DFT results

With PBE, we obtain for GaAl4BAs6 (space group Cm) an energy of mixing from GaAl5As6 and GaB5As6 in the Cm structure of 70.78 meV/atom.